Formula & Space group & System & Functional & Remark & Result \\
\hline
α-quartz silica & - & complex of an Al dopant on a Si site and F at an interstitial site (Al$_{\mathrm{Si}}$–F$_{\mathrm{i}}$), charge +1, spin 1/2, about C1 symmetry, nucleus: O with 2 Si at 1.59 to 1.63 Å, 2.62 Å from the atom with the most spin & r2SCAN on HSE06 geometries & a lower, rearranged state exists; HSE06, which gave the structure, may spread the hole too far; in a test radical the isotropic part was over 25% off the all-electron value & isotropic ¹⁷O hyperfine constant A$_{iso}$ -1.84 MHz; uniaxial hyperfine constant b of the oxygen-17 nucleus (A∥ = a + 2b) -4.66 MHz \\
polar orthorhombic (Pca21) ZrO$_{2}$ with Dy on 6.25% of the cation sites and compensating vacancies on 1.56% of the O sites & - & at zero stress, one Zr$_{30}$Dy$_{2}$O$_{63}$ SQS realization, spatially uniform switching, roles of polar and spacer layers exchanged & DFT (PBEsol) & not checked against measurements & polarization reversal barrier 32.5 meV per formula unit; total energy change on polarization reversal with the dopant configuration frozen 16.5 meV per formula unit; half of the polarisation reversal 2P_s along the c-axis 48.2 μC/cm2 \\
diamond (carbon) & - & As at a substitutional site (As$_{\mathrm{C}}$), 1×10²⁰ cm⁻³ of defects in the +1 charge state, neglecting phonon-carrier scattering & PBEsol (partly with r2SCAN force constants) + T-matrix and Boltzmann transport & the same calculation in r2SCAN missed its lab check on dopants that give free carriers; from a small supercell, whose images affect the defect strongly & lattice thermal conductivity (T = 300 K, boundary mean free path Λ$_{b}$ = 20 nm) 64.9 W/(m·K); lattice thermal conductivity (T = 300 K, boundary mean free path Λ$_{b}$ = 100 nm) 176 W/(m·K); lattice thermal conductivity (T = 300 K, boundary mean free path Λ$_{b}$ = 1000 nm) 332 W/(m·K) \\
gaseous CHCl3⁺ & - & doublet, cation of: trichloromethane & ωB97X-D3(BJ) & - & ZPE 0.541 eV; harmonic wavenumber of the lowest-frequency vibration 250 cm^-1; highest harmonic frequency ω$_{max}$ 3199 cm^-1 \\
dissociation of adsorbed CH$_{3}$NH into adsorbed CH$_{3}$N and H on the Al/Ni-terminated NiAl(110) surface & - & - & harmonic transition-state theory on RPBE//rev-vdW-DF2 & - & log10 of the forward rate constant in s⁻¹ at 200 °C 5.7; log10 of the forward rate constant in s⁻¹ at 300 °C 7.0; log10 of the forward rate constant in s⁻¹ at 400 °C 8.0; base-10 logarithm of the per-site reverse rate constant in s⁻¹ at 300 °C and unit coverages 4.6 \\
isolated neutral C–Cs diatomic system & - & lowest-lying state found, central collision (b = 0), energy in the centre-of-mass frame & scalar-relativistic LDA & not checked against measurements & r$_{min}$(E = 1000 eV) 0.4392 Å; r$_{min}$(E = 3000 eV) 0.2781 Å \\
gas-phase reaction CH2 → CH + H & - & - & PBE0-D3(BJ) & - & R(C-H_LG) in the reactant, LG = leaving group 1.078 Å; total WMBO to the leaving ligand 0.95; inverse compliance constant of the breaking bond 582 N/m; net Bader charge on the leaving group in the reactant 0.09 e; electronic dissociation energy to frozen fragments 466 kJ mol⁻¹ \\
PtAg3 & Pm-3m & - & DFT (PBEsol) & - & a-axis lattice constant 4.009 Å \\
amorphous In-Ga-Zn oxide (In:Ga:Zn = 4:1:1) & - & O atom (bonded to 4 In; 3.74 Å from the defect) at interstitial H (charge -1; as H on metal; nearest metals In at 1.9 Å, In at 2.0 Å, Ga at 2.8 Å, In at 3.0 Å and In at 3.1 Å) & HSE06 on r2SCAN geometries & such values missed their lab check; a learned potential made the glass; usually not the lowest form at this charge & NQCC C_Q for ¹⁷O -2.96 MHz \\
non-crystalline InGaZnO$_{4}$ formed by cooling at 270 kelvin per picosecond & - & O atom (bonded to 1 In, 1 Ga and 2 Zn; 3.13 Å from the defect) at an O vacancy holding one H (charge +1; as H on metal; the missing O was bonded to 1 In and 2 Zn; nearest metals Zn at 1.8 Å, In at 2.2 Å, Zn at 2.3 Å, In at 2.8 Å and Ga at 3.1 Å) & DFT (r2SCAN) & such values missed their lab check; a learned potential made the glass; includes a lasting rearrangement of the glass & NQCC C_Q for ¹⁷O 3.88 MHz; η$_{Q}$ 0.54 \\
bare Ru(0001) slab & - & reaction HexSH → C6H13S* + H* (by C-H scission; HexSH = hexanethiol), A = 1.01 nm², P = 10 Pa & transition-state theory on r2SCAN+rVV10 & this method missed its lab check on sticking probabilities; a lower path may exist; with estimated vibrations & log10(A / s⁻¹) for the reaction from the adsorbed state at 250 °C 12.8; log k (base 10, k in s⁻¹) for the surface reaction from the adsorbed state at 250 °C 6.8 \\
polar orthorhombic (Pca21) Hf0.25Zr0.75O2 with Ge on 6.25% of the cation sites & - & stress-free, one quasi-random Zr23Hf7Ge2O64 cell, uniform polarization reversal with oxygen crossing the cation planes, through Pbcm & DFT-LDA & the same calculation in r2SCAN+rVV10 missed its lab check; real films switch at far lower fields & intrinsic coercive field for forward switching, from the steepest slope of the energy path 16.9 MV/cm; intrinsic coercive field for backward switching, from the steepest slope of the energy path 16.9 MV/cm \\
amorphous Si$_{3}$N$_{4}$ surface bearing 4.3 fluorine atoms and 4.3 NH groups per square nanometer & - & etch step (*N)2SiF2 + CHF3(g) → (*N)SiF3 + *N(CHF2) (CHF3 breaking the Si-N back bond; once the site has reacted with 1 HF), central Si with r(Si–F) = 1.58, 1.58 Å and r(Si–N) = 1.72, 1.74 Å before reaction, scissile bond 1.72 Å, A$_{cell}$ = 1.16 nm² & r2SCAN+rVV10 & one patch of a glass that a learned potential made; one site of one small amorphous model; the surface is metastable, as it has a lower form & Si-F distance at the transition state (a bond that the reaction forms) 1.74 Å; N-C distance at the transition state (a bond that the reaction forms) 2.56 Å; scissile F–C bond length in the transition structure 2.18 Å; scissile Si–N bond length in the transition structure 1.80 Å; lower bound on the magnitude of the TS imaginary frequency 287 cm^-1 \\
AlH$_{2}$Br* → AlHBr* + H* on the Al-terminated Al$_{3}$Ta(110) surface & - & - & harmonic transition-state theory on RPBE//rev-vdW-DF2 & - & log10 of the forward rate constant in s⁻¹ at 200 °C 6.6; log10 of the forward rate constant in s⁻¹ at 300 °C 7.9; log10 of the forward rate constant in s⁻¹ at 400 °C 8.8; log10 of the reactive sticking coefficient at 300 °C 0.0 \\
polar orthorhombic (Pca21) HfO2 with Sr on 9.38% of the cation sites and compensating vacancies on 4.69% of the O sites & - & stress-free, one quasi-random Hf29Sr3O61 cell & DFT (r2SCAN) & not checked against measurements; the polar phase is strongly distorted & unit-cell parameter a 5.240 Å; lattice constant b 5.110 Å; lattice constant c 5.142 Å \\
isolated neutral Mg–Sn diatomic system & - & lowest electronic state found, relative to the separated-atom limit & scalar-relativistic MP2 & not checked against measurements & pair interaction energy at an interatomic distance of 0.2 Å 10716.5 eV; pair interaction energy at an interatomic distance of 0.25 Å 6595.9 eV; pair interaction energy at an interatomic distance of 0.3 Å 4372.5 eV; pair interaction energy at an interatomic distance of 0.35 Å 3050.2 eV; pair interaction energy at an interatomic distance of 0.4 Å 2166.4 eV; pair interaction energy at an interatomic distance of 0.45 Å 1558.0 eV \\
gaseous SO2F2 & - & name: sulfuryl fluoride & ωB97X-D3(BJ) & - & S–O interatomic distance (central atom to ligand) 1.406 Å; S–F interatomic distance (central atom to ligand) 1.543 Å; θ(F–S–F) 96 deg; angle F-S-O 108 deg; θ(O–S–O) 125 deg \\
amorphous HfO$_{2}$ film with Ti$_{3}$AlC(001) top and bottom electrodes & - & Hf atom (bonded to 6 O at 2.05 to 2.76 Å and 1 Al at 2.97 Å; 2.4 Å into the amorphous HfO2 from the electrode's outer plane) in a stack & PBEsol ΔSCF on r2SCAN geometries & atoms' shifts narrowly missed their lab check; one small model of the interface; the stack's own moments are left out; a final state screened by an electron from the metal, up to 1 eV under the poorly screened one; the oxide's binding energies are probably too high & shift in Hf 4f core-electron binding energy (CEBE) on going from HfF$_{4}$ gas (vacuum-level zero) to the solid (Fermi-level zero) -9.11 eV \\
B-transfer step from adsorbed BNB to the Mo(110) surface, BNB* → BN* + B* & - & - & r2SCAN+rVV10//rev-vdW-DF2 & the same calculation in rev-vdW-DF2 missed its lab check & energy barrier for the surface reaction from the adsorbed initial state 1.20 eV \\
SiHF$_{3}$* → SiHF$_{2}$* + F* on the Si-terminated NbSi$_{2}$(10$\bar{1}$2) surface & - & - & harmonic transition-state theory on r2SCAN+rVV10//rev-vdW-DF2 & the same calculation in rev-vdW-DF2 missed its lab check on barriers & log10 of the forward rate constant in s⁻¹ at 200 °C 9.0; log10 of the forward rate constant in s⁻¹ at 300 °C 9.4; log10 of the forward rate constant in s⁻¹ at 400 °C 9.8; base-10 logarithm of the per-site reverse rate constant in s⁻¹ at 300 °C and unit coverages 8.0; log10 of the reactive sticking coefficient at 300 °C -3.7 \\
TiN(001)/a-Al$_{2}$O$_{3}$/TiN(001) MIM structure with 5.2 added oxygen atoms per nm² & - & Al atom (bonded to 3 O at 1.72 to 1.77 Å and 1 N at 1.88 Å; bonded to the added N; 2.6 Å into the amorphous Al2O3 from the electrode's outer plane) at interstitial N (1.0 Å outside the electrode's outer plane) in a stack & r2SCAN ΔSCF & atoms' shifts narrowly missed their lab check; one small model of the interface; the stack has a lower, rebuilt form; includes a wider rearrangement of the stack; atoms move off their sites; the frozen core made Al's shifts 12% off in test molecules & Al 2p core-level shift relative to the same atom in the defect-free structure -0.62 eV \\
amorphous In-Ga-Zn oxide (In:Ga:Zn = 3:1:1) & - & O atom (bonded to 2 In and 1 Ga at 1.80 to 2.12 Å), defect-free, quenched sample 1 & HSE06 on r2SCAN geometries & such values missed their lab check; a learned potential made the glass & NQCC C_Q for ¹⁷O 5.61 MHz \\
P at the Σ5 (310)[001] symmetric tilt grain boundary in fcc Rh & - & one solute atom per 0.91 nm² & DFT (r2SCAN) & not checked against measurements & surface segregation energy from a substitutional site in bulk Rh, solute at its most stable site on either fracture surface (negative if bound) -2.62 eV \\
wurtzite Al$_{0.75}$Sc$_{0.25}$N doped with 8.33% B on the cation sites & - & (0001) layer under equibiaxial strain of -3%, one Al$_{32}$Sc$_{12}$B$_{4}$N$_{48}$ special quasi-random cell, domain-wall-free polarity inversion through the h-BN-like layered structure & DFT (PBEsol) & the same calculation in r2SCAN+rVV10 missed its lab check; real films switch at far lower fields & intrinsic coercive field for forward switching, from the steepest slope of the energy path 30.2 MV/cm; intrinsic coercive field for backward switching, from the steepest slope of the energy path 31.1 MV/cm \\